Within r2SCAN, Y-doped InAs (F-43m, 5.6×10²⁰ cm⁻³, 3.12% of In sites substituted) (non-SOC calculation, ordered array of charge-neutral dopants, undoped r2SCAN+rVV10 cell parameters) (remark: the same calculation in HSE06 missed its lab check) is found to have a computed change in the gap between the host-like VBM and CBM on doping of 0.153 eV. Within LAK on r2SCAN geometries, InGaZnO4 (space group R3m) doped with 1.4×10²¹ cm⁻³ Y on 11.1% of the Ga sites (Ga/Zn layer-ordered crystal, periodic neutral dopants, pristine r2SCAN cell, no SOC) (remark: the same calculation in HSE06 missed its lab check) is found to have a computed change in the gap between the host-like VBM and CBM on doping of 0.113 eV. Re_Hf-doped HfS2 (P-3m1) at 11.1% site fraction, 1.7×10²¹ Re/cm³ (bulk layered host at its undoped r2SCAN+rVV10 lattice constants, regularly spaced neutral dopants, without spin-orbit effects) was studied in LAK on r2SCAN+rVV10 geometries (remark: not checked against measurements; other states lie between the host-like edges), where its computed change in the gap between the host-like VBM and CBM on doping equals 0.022 eV. Within r2SCAN, C-doped BP (F-43m, 6.7×10²⁰ cm⁻³, 1.56% of B sites substituted) (periodically doped with neutral impurities, r2SCAN cell parameters from before doping, excluding SOC) (remark: the same calculation in HSE06 missed its lab check) is found to have a computed change in the gap between the host-like VBM and CBM on doping of -0.061 eV. Ga-site-doped GaN (P63mc, [B]/([B]+[Ga]) = 2.78%, N_B = 1.2×10²¹ cm⁻³) (periodically doped with neutral impurities, r2SCAN cell parameters from before doping, excluding SOC) was studied in r2SCAN (remark: the same calculation in HSE06 missed its lab check), where its computed change in the gap between the host-like VBM and CBM on doping equals -0.053 eV. Be-doped cubic BN (F-43m) with 6.25% of the B sites substituted (5.3×10²¹ cm⁻³) (periodically doped with neutral impurities, r2SCAN cell parameters from before doping, excluding SOC) was studied in r2SCAN (remark: the same calculation in HSE06 missed its lab check), where its computed change in the gap between the host-like VBM and CBM on doping equals 0.009 eV. Zn2SnO4 (P4122):Cl_O 3.12%, 1.5×10²¹ cm⁻³ (periodic neutral doping, mixed 3 Zn / 1 Sn neighbour shell, cell fixed at the r2SCAN lattice of the undoped host, site symmetry 1, no SOC) was studied in TASK on r2SCAN geometries (remark: the same calculation in HSE06 missed its lab check), where its computed change in the gap between the host-like VBM and CBM on doping equals -0.007 eV. Within TASK on r2SCAN geometries, cubic BN (F-43m) with Se on 3.12% of the N sites (2.7×10²¹ cm⁻³) (periodic array of neutral dopants, at the undoped r2SCAN lattice, no spin-orbit coupling) (remark: the same calculation in HSE06 missed its lab check) is found to have a computed change in the gap between the host-like VBM and CBM on doping of -0.444 eV. Within TASK on r2SCAN+rVV10 geometries, 2H-MoTe2 (P63/mmc) with As on 1% of the Te sites (2.6×10²⁰ cm⁻³) (bulk layered crystal, periodic array of neutral dopants, at the undoped r2SCAN+rVV10 lattice, no spin-orbit coupling) (remark: the same calculation in HSE06 missed its lab check) is found to have a computed change in the gap between the host-like VBM and CBM on doping of -0.052 eV. AlAs:Be (F-43m, [Be] = 1.4×10²¹ cm⁻³, 6.25% of the Al sublattice) (periodically doped with neutral impurities, r2SCAN cell parameters from before doping, excluding SOC) was studied in LAK on r2SCAN geometries (remark: the same calculation in HSE06 missed its lab check), where its computed change in the gap between the host-like VBM and CBM on doping equals -0.027 eV. Within LAK on r2SCAN geometries, InAlP2 in space group P-4m2 doped to 1.4×10²¹ cm⁻³ with O on the P sublattice (6.25% of sites) (periodically doped ordered alloy, neutral impurities, r2SCAN cell parameters from before doping, excluding SOC) (remark: not checked against measurements; other states lie between the host-like edges) is found to have a computed change in the gap between the host-like VBM and CBM on doping of 0.242 eV. Mg-doped GaP (F-43m, 7.7×10²⁰ cm⁻³, 3.12% of Ga sites substituted) (periodically doped with neutral impurities, r2SCAN cell parameters from before doping, excluding SOC) was studied in TASK on r2SCAN geometries (remark: the same calculation in HSE06 missed its lab check), where its computed change in the gap between the host-like VBM and CBM on doping equals -0.011 eV.